Relaxed structures from a DFT study of interstitial H in amorphous In-W oxide (In:W = 5:1)

They can include metastable forms and reference structures, such as a clean host or a free molecule. Learned potentials proposed many of the starting structures, and made any amorphous part.

A periodic cell (HIn50O105W10, charge +1), relaxed in r2SCAN:
166
Lattice="13.1703 0 0 0 13.1703 0 0 0 13.1703" pbc="T T T"
In 7.222 4.954 0.248
O 7.567 0.234 0.278
In 1 3.899 0.31
In 2.607 6.811 0.341
O 2.599 13.072 0.446
O 7.36 10.269 0.517
In 6.024 8.631 0.586
In 3.209 10.944 0.664
O 0.762 5.945 0.884
O 4.546 7.21 0.886
O 10.239 8.856 0.945
O 5.4 4.375 1.029
O 11.241 5.936 0.957
O 7.26 6.973 1.13
In 10.582 3.744 1.219
In 9.378 6.886 1.196
In 6.233 11.923 1.276
O 2.355 2.98 1.678
O 0.381 0.598 1.794
O 12.58 3.586 1.753
O 8.802 4.755 1.831
O 2.176 8.239 1.78
O 4.958 10.157 1.844
In 5.407 2.353 1.939
O 1.535 10.665 1.877
O 10.407 1.847 2.111
O 11.679 10.875 2.241
O 7.383 2.33 2.319
O 4.814 0.18 2.387
O 12.697 8.363 2.4
In 2.594 0.902 2.464
O 3.163 5.301 2.525
In 5.194 5.991 2.481
In 12.67 6.075 2.587
W 11.057 9.277 2.771
In 0.205 11.971 2.93
In 8.791 0.941 2.992
In 12.338 1.914 3.066
O 9.995 7.574 3.058
O 9.286 10.243 3.124
O 7.342 12.427 3.091
W 1.407 8.986 3.193
W 2.397 3.909 3.388
O 3.984 2.532 3.464
In 7.994 3.877 3.632
O 0.863 4.785 3.743
O 1.325 2.245 3.896
O 6.049 4.572 3.863
O 5.281 7.318 4.042
In 5.053 9.377 4.023
O 3.014 9.481 3.991
O 2.14 12.831 4.086
O 12.508 0.132 4.294
O 0.645 10.386 4.273
O 9.596 12.694 4.33
O 1.099 7.636 4.375
O 6.954 10.03 4.416
W 8.408 11.14 4.419
In 5.569 12.978 4.352
O 11.894 5.904 4.502
O 11.353 9.284 4.517
O 8.531 2.087 4.785
O 11.57 2.833 4.789
In 9.996 6.553 4.836
O 3.065 4.197 5.105
O 9.058 4.796 5.129
In 5.018 3.333 5.212
O 4.628 11.337 5.239
In 2.537 11.139 5.301
O 5.747 1.481 5.543
In 1.034 0.961 5.584
In 12.847 4.295 5.566
O 7.116 12.268 5.819
In 11.094 12.975 5.84
O 9.22 10.699 5.908
In 5.213 6.718 6.048
In 9.896 3.088 6.14
O 9.518 7.983 6.135
O 5.103 8.86 6.364
In 1.077 7.663 6.49
In 7.593 1.096 6.555
In 10.838 9.483 6.607
O 1.161 3.023 6.716
O 4.988 4.669 6.825
O 3.123 6.84 6.833
O 2.029 9.575 6.756
O 11.796 11.282 6.819
O 1.786 12.407 6.838
O 12.61 0.742 6.923
In 5.982 10.746 6.923
O 0.5 5.728 7.027
O 7.068 6.436 6.99
O 9.704 0.859 7.112
In 2.556 4.751 7.157
O 11.528 3.843 7.277
O 8.127 3.024 7.372
O 12.643 8.729 7.632
In 0.427 10.752 7.595
In 8.446 7.704 7.837
In 6.892 4.555 7.898
In 3.689 8.739 7.952
O 7.483 9.696 8.037
O 3.752 1.345 8.095
In 12.876 2.242 8.211
O 6.362 0.464 8.296
In 12.063 5.324 8.617
O 10.34 6.715 8.562
O 4.611 10.546 8.632
O 9.938 9.388 8.651
In 2.381 12.855 8.821
O 5.811 3.043 8.992
O 8.726 11.996 8.951
In 9.88 0.567 9.17
W 5.149 1.433 9.198
O 2.624 4.671 9.244
O 5.141 7.153 9.216
O 1.179 1.214 9.431
O 2.404 8.135 9.444
O 1.364 11.081 9.408
In 11.571 8.266 9.537
W 8.408 10.378 9.555
O 11.184 2.057 9.66
O 7.502 5.566 9.681
O 13.146 3.669 9.754
O 13.015 6.652 9.911
O 7.934 7.949 10.047
O 11.355 12.368 9.951
O 10.708 4.595 10.182
O 3.995 12.915 10.205
In 1.97 2.931 10.252
In 1.895 6.299 10.291
In 9.435 6.229 10.427
W 6.304 6.928 10.488
O 6.938 10.69 10.549
O 4.001 2.382 10.744
In 4.848 10.969 10.731
In 1.575 9.479 10.795
O 6.157 0.854 10.91
O 12.502 9.757 10.861
O 8.873 0.984 11.025
O 9.634 10.275 10.997
W 11.592 3.203 11.139
W 11.852 11.416 11.342
O 10.863 7.484 11.41
O 5.813 5.526 11.648
O 5.885 8.256 11.655
O 3.201 10.141 11.869
O 0.214 12.105 11.921
W 7.466 1.34 12.041
O 12.717 4.479 12.047
O 1.296 7.629 11.968
O 12.307 1.804 12.068
In 3.95 0.631 12.171
In 4.468 3.899 12.236
O 2.719 5.09 12.154
O 1.823 2.331 12.282
H 9.435 4.776 12.342
O 7.518 3.082 12.367
O 10.222 3.412 12.362
O 8.915 5.644 12.396
In 12.478 6.59 12.373
O 4.948 11.933 12.739
O 10.821 11.666 12.78
In 0.679 0.7 12.931
In 9.255 10.272 13.042
O 5.165 2.001 13.098

A periodic cell (HIn50O105W10, charge +1), relaxed in HSE06:
166
Lattice="13.1703 0 0 0 13.1703 0 0 0 13.1703" pbc="T T T"
O 7.553 0.214 0.241
In 7.23 4.959 0.243
In 0.975 3.903 0.317
In 2.603 6.831 0.322
O 2.602 13.092 0.446
O 7.356 10.263 0.518
In 6.033 8.615 0.595
In 3.215 10.967 0.656
O 0.767 5.94 0.877
O 4.532 7.221 0.915
O 5.428 4.395 1.041
O 11.244 5.938 0.964
O 10.23 8.849 0.965
O 7.277 6.969 1.132
In 10.571 3.721 1.211
In 9.384 6.875 1.224
In 6.231 11.912 1.278
O 2.301 2.986 1.704
O 12.558 3.573 1.745
O 0.381 0.595 1.798
O 8.81 4.739 1.824
O 2.135 8.194 1.809
O 4.954 10.155 1.822
In 5.418 2.368 1.949
O 1.553 10.655 1.869
O 10.401 1.839 2.126
O 11.688 10.86 2.242
O 7.381 2.306 2.343
O 4.825 0.172 2.401
O 12.686 8.36 2.422
In 2.606 0.904 2.473
In 5.191 5.987 2.493
O 3.19 5.267 2.581
In 12.671 6.071 2.573
W 11.061 9.279 2.779
In 0.211 11.971 2.919
In 8.797 0.939 3.02
In 12.333 1.912 3.071
O 9.985 7.589 3.072
O 9.287 10.26 3.121
O 7.35 12.43 3.087
W 1.411 8.994 3.202
O 3.975 2.523 3.448
W 2.387 3.893 3.404
In 7.993 3.871 3.623
O 0.867 4.78 3.736
O 6.052 4.546 3.845
O 1.318 2.232 3.914
In 5.047 9.366 4.02
O 3.017 9.492 3.976
O 5.291 7.314 4.053
O 2.128 12.83 4.077
O 12.495 0.125 4.284
O 0.652 10.4 4.258
O 1.098 7.678 4.398
O 6.937 10.049 4.376
W 8.399 11.134 4.409
O 9.577 12.688 4.361
In 5.58 12.968 4.354
O 11.89 5.885 4.47
O 11.337 9.306 4.514
O 8.545 2.095 4.79
O 11.572 2.83 4.793
In 10.012 6.552 4.828
O 3.051 4.145 5.126
O 9.069 4.803 5.092
In 5.016 3.331 5.202
O 4.623 11.338 5.239
In 2.54 11.151 5.292
O 5.766 1.486 5.514
In 1.013 0.952 5.573
In 12.835 4.298 5.559
O 7.108 12.259 5.83
In 11.094 12.982 5.841
O 9.19 10.648 5.882
In 9.89 3.111 6.129
In 5.22 6.725 6.06
O 9.588 7.942 6.173
O 5.096 8.859 6.367
In 1.073 7.676 6.502
In 7.593 1.105 6.553
In 10.836 9.498 6.617
O 1.131 3.045 6.714
O 5.019 4.685 6.785
O 3.116 6.844 6.841
O 2.022 9.587 6.752
O 11.795 11.292 6.819
O 1.783 12.413 6.833
O 12.602 0.757 6.912
In 5.982 10.733 6.921
O 0.485 5.746 7.001
O 7.07 6.455 7.011
O 9.693 0.841 7.123
In 2.517 4.766 7.145
O 8.121 3.042 7.341
O 11.517 3.859 7.269
O 12.647 8.755 7.636
In 0.427 10.765 7.589
In 8.463 7.706 7.838
In 6.896 4.565 7.887
In 3.677 8.758 7.939
O 7.489 9.691 8.031
O 3.772 1.339 8.091
In 12.876 2.254 8.196
O 6.38 0.528 8.327
In 12.058 5.322 8.616
O 10.35 6.712 8.585
O 4.61 10.549 8.62
O 9.938 9.384 8.66
In 2.383 12.871 8.813
O 5.774 3.08 8.973
O 8.732 11.972 8.999
In 9.905 0.541 9.16
W 5.143 1.472 9.204
O 2.58 4.677 9.226
O 5.147 7.124 9.258
O 1.198 1.241 9.394
O 1.368 11.095 9.396
O 2.432 8.149 9.454
In 11.577 8.261 9.533
W 8.391 10.356 9.564
O 11.193 2.043 9.662
O 7.518 5.542 9.685
O 13.134 3.659 9.752
O 13.035 6.658 9.865
O 7.934 7.92 10.027
O 11.356 12.343 9.971
O 10.711 4.58 10.178
O 3.996 12.935 10.206
In 1.964 2.941 10.251
In 1.899 6.314 10.277
In 9.45 6.216 10.429
W 6.326 6.89 10.495
O 6.905 10.667 10.52
O 3.992 2.394 10.739
In 4.833 11 10.713
In 1.592 9.488 10.783
O 6.159 0.919 10.93
O 12.517 9.767 10.864
O 8.902 0.976 11.007
O 9.573 10.212 11.013
W 11.603 3.197 11.125
O 10.896 7.46 11.395
W 11.88 11.415 11.355
O 5.84 5.48 11.645
O 5.937 8.187 11.686
O 3.198 10.173 11.859
O 0.209 12.138 11.936
W 7.51 1.325 12.024
O 12.723 4.484 12.031
O 1.296 7.632 11.954
O 12.316 1.816 12.06
O 2.739 5.128 12.143
In 3.961 0.639 12.174
O 1.798 2.364 12.278
In 4.452 3.917 12.252
H 9.441 4.775 12.341
O 7.535 3.038 12.427
O 10.248 3.413 12.354
O 8.923 5.635 12.393
In 12.481 6.576 12.378
O 4.947 11.951 12.737
O 10.821 11.617 12.763
In 0.686 0.728 12.948
In 9.247 10.242 13.049
O 5.044 2.058 13.14

A periodic cell (HIn50O105W10, charge -1), relaxed in r2SCAN:
166
Lattice="13.1703 0 0 0 13.1703 0 0 0 13.1703" pbc="T T T"
In 7.259 4.954 0.191
O 7.631 0.208 0.262
In 1.04 3.827 0.273
In 2.611 6.835 0.354
O 2.597 13.015 0.427
O 7.378 10.222 0.717
In 6.068 8.597 0.765
In 3.178 10.932 0.817
O 0.765 5.881 0.862
O 11.175 5.92 0.873
O 10.129 8.96 0.871
O 5.444 4.399 1.015
In 9.302 6.949 1.044
O 4.509 7.257 0.95
In 10.565 3.754 1.093
In 6.254 11.926 1.294
O 7.133 6.917 1.508
O 0.359 0.585 1.749
O 2.377 2.989 1.675
O 12.556 3.619 1.728
O 8.793 4.728 1.71
In 5.373 2.41 1.942
O 4.936 10.164 1.95
O 2.062 8.052 1.961
O 1.473 10.576 1.957
O 10.384 1.873 2.069
O 11.61 10.898 2.218
O 7.355 2.28 2.316
O 4.79 0.212 2.362
In 2.563 0.917 2.409
O 12.613 8.352 2.361
O 3.24 5.282 2.545
In 5.299 6.028 2.504
In 12.613 5.976 2.5
W 10.989 9.275 2.661
O 9.907 7.576 2.931
In 0.167 11.963 2.921
In 8.801 0.92 2.964
In 12.319 1.931 3.016
O 9.185 10.214 3.13
O 7.329 12.424 3.091
W 1.305 8.95 3.283
W 2.42 3.93 3.389
O 3.971 2.541 3.501
In 8.007 3.857 3.555
O 0.887 4.819 3.728
O 1.302 2.257 3.857
O 6.068 4.542 3.853
In 4.983 9.382 3.973
O 2.085 12.823 4.01
O 5.21 7.329 4.135
O 2.923 9.403 4.086
O 12.457 0.148 4.253
O 0.555 10.408 4.327
O 9.592 12.655 4.311
In 5.55 13.057 4.299
O 11.835 5.859 4.399
O 11.235 9.24 4.434
W 8.38 11.132 4.421
O 0.901 7.682 4.513
O 6.884 10.038 4.573
O 8.569 2.082 4.748
In 9.957 6.582 4.703
O 11.582 2.841 4.761
O 9.058 4.809 5.03
O 4.577 11.356 5.049
O 3.058 4.226 5.12
In 5.016 3.379 5.238
In 2.478 11.158 5.278
In 0.989 0.978 5.527
O 5.758 1.525 5.527
In 12.837 4.327 5.534
O 7.121 12.358 5.757
In 11.072 12.972 5.821
O 9.182 10.654 5.914
In 9.902 3.13 6.095
In 5.157 6.779 6.156
O 9.593 7.83 6.22
In 7.595 1.158 6.55
O 5.069 8.899 6.513
In 10.855 9.437 6.533
In 1.045 7.701 6.607
O 1.145 3.047 6.667
In 5.991 10.813 6.672
O 1.964 9.632 6.793
O 11.757 11.271 6.821
O 1.729 12.458 6.764
O 12.571 0.756 6.882
O 4.944 4.691 6.876
O 3.086 6.889 6.926
O 0.483 5.733 7.027
O 7.04 6.422 7.022
O 9.688 0.86 7.093
O 11.529 3.872 7.244
In 2.541 4.768 7.166
O 8.108 3.107 7.288
O 12.602 8.758 7.692
In 0.378 10.814 7.689
O 3.904 1.526 7.972
In 6.838 4.553 7.976
In 8.594 7.382 7.951
In 3.622 8.941 8.001
O 4.278 11.181 7.981
In 12.929 2.238 8.171
O 6.462 0.564 8.338
O 7.141 10.076 8.298
O 9.848 9.29 8.509
In 12.116 5.29 8.648
In 2.546 12.845 8.681
O 10.414 6.668 8.764
H 4.686 11.269 8.867
O 8.951 11.879 9.019
In 9.98 0.486 9.125
W 5.172 1.478 9.207
O 5.905 3.106 9.182
O 2.619 4.685 9.247
O 1.309 1.215 9.271
O 5.293 7.204 9.403
O 1.522 11.118 9.384
O 2.47 8.23 9.52
W 8.491 10.237 9.484
O 11.264 1.98 9.595
O 7.676 5.648 9.649
In 11.551 8.283 9.661
O 0.014 3.616 9.754
O 13.071 6.623 9.922
O 7.978 8.097 9.924
O 11.539 12.352 9.924
O 10.733 4.445 10.102
O 4.072 13.112 10.104
In 2.004 2.896 10.248
In 1.966 6.342 10.287
W 6.496 6.954 10.621
O 4.017 2.433 10.746
In 9.569 5.999 10.676
O 12.673 9.704 10.781
In 1.614 9.576 10.902
O 10.191 10.027 10.868
O 6.211 0.87 10.991
O 8.961 0.965 10.957
W 11.615 3.077 11.131
In 5.018 10.435 11.096
O 7.7 10.576 11.091
W 11.709 11.293 11.318
O 10.941 7.365 11.509
O 5.833 5.497 11.606
O 6.09 8.29 11.815
W 7.588 1.311 12.017
O 12.296 1.646 12.017
O 1.334 7.569 11.977
In 4.014 0.539 12.137
O 12.695 4.364 12.058
O 0.098 11.826 12.116
In 4.486 3.893 12.236
O 2.718 5.052 12.192
O 3.134 9.872 12.23
O 1.762 2.219 12.253
O 10.216 3.293 12.275
O 8.375 6.361 12.322
O 7.527 3.053 12.369
In 12.588 6.51 12.361
O 10.574 11.789 12.631
In 9.084 10.26 12.758
O 4.944 11.856 12.824
In 0.662 0.519 12.862
O 4.994 2.013 13.154

A periodic cell (HIn50O105W10, charge -1), relaxed in HSE06:
166
Lattice="13.1703 0 0 0 13.1703 0 0 0 13.1703" pbc="T T T"
O 4.911 2.042 0.007
O 7.604 0.19 0.233
In 7.273 4.949 0.191
In 1.05 3.828 0.268
In 2.608 6.843 0.338
O 2.582 13.033 0.44
O 7.359 10.215 0.697
In 6.067 8.58 0.756
In 3.167 10.952 0.815
O 0.775 5.876 0.876
O 11.18 5.914 0.896
O 10.113 8.952 0.885
O 5.474 4.397 1.028
O 4.495 7.254 0.969
In 10.559 3.734 1.093
In 9.306 6.936 1.07
In 6.247 11.91 1.302
O 7.133 6.913 1.502
O 2.336 2.991 1.703
O 12.546 3.614 1.725
O 8.798 4.71 1.712
O 0.342 0.582 1.757
In 5.384 2.401 1.94
O 2.038 8.072 1.93
O 4.928 10.156 1.934
O 1.47 10.592 1.953
O 10.379 1.871 2.091
O 11.593 10.894 2.226
O 4.791 0.208 2.384
In 2.559 0.915 2.42
O 7.348 2.261 2.351
O 12.602 8.373 2.361
In 12.62 5.927 2.499
In 5.311 6.028 2.51
O 3.272 5.255 2.611
W 10.99 9.276 2.664
O 9.897 7.588 2.944
In 0.15 11.967 2.921
In 8.806 0.922 2.998
In 12.317 1.933 3.024
O 9.175 10.228 3.138
O 7.329 12.422 3.092
W 1.308 8.967 3.257
W 2.427 3.911 3.407
O 3.98 2.544 3.486
In 8.004 3.855 3.553
O 0.9 4.795 3.737
O 1.308 2.234 3.877
O 6.082 4.548 3.86
In 4.98 9.386 3.951
O 2.067 12.816 4.001
O 5.222 7.342 4.137
O 2.923 9.418 4.051
O 12.441 0.148 4.255
O 0.558 10.409 4.306
O 9.571 12.653 4.343
In 5.556 13.051 4.309
O 11.848 5.848 4.386
O 11.221 9.25 4.426
W 8.369 11.129 4.422
O 0.916 7.703 4.482
O 6.867 10.053 4.561
In 9.982 6.582 4.698
O 8.577 2.092 4.76
O 11.582 2.844 4.764
O 9.078 4.815 4.996
O 4.571 11.353 5.05
O 3.05 4.165 5.147
In 5.026 3.383 5.229
In 2.477 11.166 5.257
In 0.973 0.967 5.526
O 5.772 1.534 5.508
In 12.833 4.318 5.536
O 7.109 12.353 5.769
In 11.066 12.98 5.831
O 9.158 10.621 5.9
In 9.895 3.153 6.086
In 5.174 6.785 6.154
O 9.651 7.797 6.237
O 5.076 8.887 6.534
In 10.852 9.445 6.53
In 7.591 1.165 6.557
In 1.028 7.701 6.568
O 1.12 3.059 6.675
In 5.989 10.799 6.673
O 4.972 4.715 6.841
O 1.954 9.63 6.762
O 11.758 11.273 6.805
O 1.738 12.459 6.756
O 12.567 0.765 6.879
O 3.072 6.895 6.914
O 0.477 5.742 6.99
O 7.051 6.438 7.047
O 9.675 0.847 7.111
O 11.517 3.883 7.239
In 2.514 4.784 7.155
O 8.105 3.121 7.268
O 12.608 8.773 7.662
In 0.381 10.814 7.657
O 3.905 1.512 7.978
In 6.847 4.563 7.97
In 8.618 7.38 7.951
In 3.591 8.944 7.963
O 4.286 11.154 7.984
In 12.928 2.241 8.168
O 7.158 10.101 8.306
O 6.456 0.607 8.359
O 9.852 9.283 8.511
In 12.107 5.29 8.637
In 2.535 12.857 8.684
O 10.417 6.671 8.781
H 4.691 11.244 8.864
In 9.984 0.485 9.131
O 5.873 3.129 9.146
O 8.976 11.862 9.053
W 5.158 1.504 9.214
O 2.582 4.7 9.234
O 1.318 1.239 9.252
O 5.298 7.149 9.438
O 1.512 11.126 9.351
O 2.515 8.256 9.537
W 8.502 10.227 9.487
O 11.267 1.98 9.605
O 7.696 5.628 9.666
In 11.579 8.276 9.653
O 0.009 3.612 9.751
O 13.093 6.652 9.823
O 7.971 8.082 9.906
O 11.525 12.349 9.946
O 10.75 4.45 10.108
O 4.047 13.149 10.118
In 2.005 2.903 10.248
In 1.952 6.369 10.248
W 6.516 6.925 10.623
O 4.018 2.473 10.739
In 9.591 5.999 10.682
O 12.686 9.717 10.769
O 8.953 0.965 10.946
In 1.613 9.594 10.878
O 10.213 10.005 10.873
O 6.197 0.92 10.999
W 11.638 3.085 11.122
In 4.993 10.466 11.102
O 7.733 10.544 11.093
W 11.698 11.284 11.32
O 10.996 7.338 11.491
O 5.876 5.461 11.617
O 6.119 8.229 11.829
W 7.594 1.299 12.01
O 12.307 1.669 12.013
O 12.724 4.376 12.045
O 1.33 7.535 11.954
In 3.997 0.554 12.148
O 0.065 11.848 12.121
O 1.747 2.216 12.246
In 4.489 3.911 12.248
O 2.73 5.048 12.225
O 3.087 9.914 12.229
O 10.254 3.307 12.271
O 8.427 6.334 12.345
O 7.549 3.015 12.426
In 12.595 6.497 12.401
O 10.56 11.765 12.626
In 9.083 10.243 12.766
In 0.647 0.525 12.879
O 4.919 11.881 12.85

A periodic cell (HIn50O105W10, charge -1), relaxed in r2SCAN:
166
Lattice="13.1703 0 0 0 13.1703 0 0 0 13.1703" pbc="T T T"
In 7.256 4.969 0.103
O 7.573 0.2 0.203
In 1.135 3.935 0.23
In 2.429 7.46 0.32
O 7.312 10.302 0.521
O 2.555 12.991 0.574
In 5.989 8.646 0.669
O 0.814 6.007 0.775
O 4.405 7.303 0.836
O 5.43 4.426 0.904
O 11.179 5.947 0.86
O 10.207 8.904 0.894
In 3.146 10.937 0.874
In 10.604 3.796 1.092
In 9.275 6.944 1.08
In 6.174 11.963 1.22
O 7.072 6.979 1.433
O 2.332 2.991 1.673
O 12.61 3.664 1.723
O 8.785 4.766 1.66
O 0.326 0.553 1.847
In 5.404 2.463 1.912
O 4.94 10.18 1.946
O 10.407 1.927 2.083
O 7.402 2.299 2.207
O 1.519 10.519 2.154
O 11.701 10.857 2.241
O 4.832 0.176 2.344
O 2.058 7.87 2.303
In 5.259 6.069 2.379
In 2.595 0.911 2.499
In 12.68 5.99 2.453
O 12.653 8.306 2.457
O 3.323 5.211 2.615
W 11.046 9.252 2.712
In 8.809 0.942 2.942
In 12.334 1.957 3.035
O 9.892 7.599 2.966
O 9.244 10.265 3.046
In 0.201 11.937 3.046
O 7.357 12.426 3.039
O 3.974 2.468 3.442
W 2.41 3.908 3.392
In 8.021 3.878 3.487
W 1.328 8.943 3.514
O 6.04 4.461 3.669
O 0.932 4.877 3.75
O 1.295 2.255 3.876
O 5.248 7.306 4.044
In 5.03 9.369 4.047
O 2.132 12.844 4.121
O 2.968 9.38 4.238
O 12.483 0.169 4.314
O 11.818 5.813 4.326
O 9.619 12.703 4.281
In 5.599 13.006 4.291
W 8.422 11.148 4.365
O 11.262 9.279 4.471
O 6.955 10.042 4.48
O 0.594 10.457 4.529
O 8.517 2.105 4.714
In 9.978 6.58 4.73
O 11.587 2.844 4.772
O 0.82 7.778 4.781
O 9.032 4.816 5.004
O 3.075 4.096 5.13
O 4.643 11.357 5.142
In 5.067 3.35 5.153
In 2.564 11.182 5.391
O 5.75 1.486 5.519
In 12.826 4.359 5.529
In 0.99 0.995 5.586
O 9.27 10.69 5.835
O 7.161 12.32 5.764
In 11.08 12.969 5.838
In 9.882 3.121 6.054
In 5.194 6.752 6.063
O 9.649 7.889 6.197
O 5.116 8.872 6.37
In 7.59 1.137 6.534
In 10.889 9.478 6.583
O 1.111 3.022 6.655
O 5.052 4.682 6.754
In 6.078 10.762 6.789
O 3.158 6.827 6.885
In 1.159 7.708 6.861
O 2.096 9.672 6.91
O 11.786 11.301 6.866
O 1.77 12.473 6.872
O 12.576 0.742 6.955
O 0.489 5.714 7.044
O 7.083 6.468 6.95
O 9.69 0.878 7.064
In 2.532 4.739 7.091
O 11.495 3.854 7.226
O 8.132 3.079 7.297
O 12.663 8.794 7.727
In 0.431 10.816 7.664
In 6.91 4.602 7.882
In 8.503 7.629 7.868
O 3.838 1.359 8.039
In 3.801 8.879 8.045
O 7.546 9.704 7.964
In 12.921 2.265 8.201
O 6.455 0.553 8.339
O 4.718 10.781 8.406
In 11.989 5.271 8.615
O 10.009 9.377 8.62
O 10.307 6.675 8.667
In 2.438 12.896 8.816
O 8.83 11.939 8.856
O 5.839 3.112 8.992
In 9.945 0.505 9.098
O 2.652 4.635 9.136
W 5.175 1.497 9.196
O 5.231 7.376 9.289
O 2.294 8.123 9.294
O 1.265 1.287 9.382
W 8.472 10.329 9.481
O 1.429 11.124 9.479
O 11.195 2.026 9.607
O 7.559 5.646 9.638
In 11.579 8.237 9.565
O 13.147 3.658 9.766
O 12.994 6.588 9.823
O 11.424 12.341 9.945
O 7.975 8.073 9.969
O 10.707 4.539 10.219
In 1.881 6.234 10.175
O 4.014 12.969 10.213
In 1.99 2.99 10.331
W 6.409 7.016 10.535
O 7.051 10.76 10.526
In 9.466 6.142 10.578
In 4.999 11.083 10.572
O 4.046 2.381 10.696
H 3.837 9.76 10.692
In 1.692 9.488 10.828
O 6.171 0.833 10.916
O 8.898 0.938 10.937
O 12.533 9.733 10.855
O 9.702 10.263 10.964
W 11.571 3.095 11.143
W 11.845 11.365 11.35
O 10.914 7.452 11.428
O 5.738 5.55 11.519
O 1.223 7.482 11.772
O 6.05 8.277 11.764
O 2.564 4.754 11.89
W 7.516 1.32 11.973
O 12.328 1.677 12.003
O 0.205 12.02 11.983
O 12.679 4.35 12.102
In 3.823 0.644 12.207
O 7.472 3.078 12.247
In 4.486 3.917 12.168
O 1.889 2.1 12.294
O 10.192 3.21 12.315
O 8.413 6.36 12.336
In 12.497 6.483 12.304
O 2.525 9.511 12.732
O 4.793 11.842 12.703
O 10.789 11.665 12.77
In 0.625 0.615 13.001
In 9.187 10.3 12.979
O 5.05 2.006 13.113

A periodic cell (HIn50O105W10, charge -1), relaxed in HSE06:
166
Lattice="13.1703 0 0 0 13.1703 0 0 0 13.1703" pbc="T T T"
In 7.258 4.972 0.101
O 7.546 0.186 0.18
In 1.132 3.934 0.224
In 2.428 7.461 0.295
O 7.293 10.295 0.515
O 2.55 13 0.584
In 5.981 8.631 0.663
O 0.822 5.999 0.8
O 4.391 7.296 0.839
O 5.446 4.431 0.913
O 11.181 5.941 0.895
O 10.184 8.89 0.913
In 3.139 10.942 0.855
In 10.593 3.781 1.099
In 9.272 6.924 1.115
In 6.16 11.952 1.229
O 7.066 6.975 1.43
O 2.298 3.007 1.688
O 12.593 3.653 1.714
O 8.783 4.749 1.666
O 0.313 0.555 1.846
In 5.412 2.466 1.911
O 4.925 10.17 1.927
O 10.397 1.921 2.099
O 1.511 10.553 2.14
O 7.39 2.279 2.25
O 2.045 7.936 2.25
O 11.688 10.847 2.253
O 4.836 0.162 2.365
In 5.262 6.069 2.385
O 12.634 8.312 2.45
In 2.598 0.907 2.51
In 12.684 5.975 2.465
O 3.342 5.197 2.67
W 11.041 9.249 2.718
In 8.813 0.943 2.976
In 12.33 1.96 3.034
O 9.876 7.607 2.984
In 0.181 11.95 3.04
O 7.361 12.428 3.044
O 9.238 10.275 3.057
O 3.972 2.469 3.421
W 2.411 3.894 3.4
In 8.015 3.876 3.492
W 1.337 8.981 3.481
O 6.046 4.462 3.671
O 0.937 4.853 3.747
O 1.299 2.241 3.88
O 5.249 7.315 4.046
In 5.025 9.372 4.04
O 2.116 12.851 4.127
O 2.967 9.408 4.207
O 12.468 0.174 4.312
O 11.825 5.807 4.322
O 9.6 12.699 4.316
In 5.608 12.998 4.302
W 8.412 11.146 4.366
O 11.252 9.279 4.466
O 6.937 10.061 4.459
O 0.597 10.466 4.501
O 8.533 2.115 4.727
In 9.998 6.582 4.732
O 0.84 7.793 4.721
O 11.581 2.846 4.768
O 9.048 4.823 4.979
In 5.066 3.354 5.143
O 3.066 4.051 5.148
O 4.635 11.36 5.146
In 2.561 11.194 5.385
O 5.772 1.499 5.491
In 12.819 4.344 5.522
In 0.976 0.994 5.582
O 9.244 10.653 5.821
O 7.151 12.313 5.779
In 11.08 12.979 5.849
In 9.878 3.145 6.048
In 5.205 6.761 6.063
O 9.707 7.857 6.225
O 5.11 8.87 6.37
In 7.591 1.146 6.538
In 10.886 9.492 6.585
O 1.09 3.018 6.65
O 5.087 4.707 6.712
In 1.134 7.706 6.788
In 6.074 10.749 6.791
O 12.573 0.755 6.949
O 3.143 6.84 6.888
O 2.081 9.661 6.889
O 11.795 11.305 6.855
O 1.768 12.467 6.878
O 0.495 5.715 6.974
O 7.088 6.49 6.975
O 9.68 0.864 7.083
In 2.497 4.756 7.075
O 11.49 3.863 7.221
O 8.132 3.096 7.278
O 12.671 8.806 7.694
In 0.437 10.812 7.657
In 6.919 4.614 7.872
In 8.525 7.633 7.871
O 3.85 1.344 8.041
In 3.778 8.884 8.022
O 7.559 9.708 7.967
In 12.93 2.266 8.2
O 6.464 0.597 8.357
O 4.715 10.764 8.396
In 11.979 5.267 8.609
O 10.015 9.371 8.628
O 10.306 6.67 8.687
In 2.437 12.908 8.817
O 8.847 11.921 8.897
O 5.807 3.136 8.952
In 9.95 0.505 9.104
O 2.611 4.649 9.117
W 5.172 1.526 9.196
O 5.246 7.331 9.314
O 1.286 1.311 9.365
O 2.376 8.155 9.372
In 11.599 8.225 9.544
W 8.469 10.317 9.488
O 1.437 11.127 9.468
O 11.209 2.017 9.622
O 7.577 5.621 9.652
O 13.042 6.628 9.677
O 13.144 3.653 9.763
O 7.973 8.051 9.96
O 11.398 12.332 9.979
O 10.719 4.532 10.213
In 1.876 6.257 10.152
O 4.018 12.981 10.217
In 1.997 3.004 10.332
W 6.429 6.982 10.534
O 7.039 10.748 10.502
In 9.486 6.133 10.589
In 4.994 11.098 10.552
O 4.052 2.398 10.687
In 1.682 9.502 10.829
O 12.526 9.743 10.846
H 3.883 9.767 10.76
O 6.177 0.893 10.919
O 8.911 0.937 10.936
O 9.675 10.224 10.979
W 11.597 3.103 11.135
O 10.976 7.41 11.402
W 11.823 11.353 11.365
O 5.773 5.51 11.526
O 1.198 7.452 11.771
O 6.084 8.216 11.779
O 2.567 4.742 11.887
W 7.537 1.311 11.969
O 12.352 1.708 12.007
O 0.159 12.034 12.001
O 12.704 4.373 12.082
In 3.816 0.65 12.211
In 4.478 3.927 12.182
O 1.886 2.091 12.286
O 7.502 3.042 12.316
O 10.234 3.229 12.311
O 8.466 6.329 12.361
In 12.498 6.478 12.373
O 2.492 9.518 12.722
O 4.782 11.866 12.716
O 10.763 11.626 12.775
In 0.626 0.621 13.009
In 9.167 10.268 12.989
O 4.97 2.04 13.138
